Within r²SCAN-D4//ωB97X-D3(BJ), the gas-phase dissociative electron attachment e⁻ + Al(nPr)Cl → AlCl⁻ + nPr (remark: not checked against measurements) is found to have a 0 K thermochemical limit for the reaction of 1.07 eV.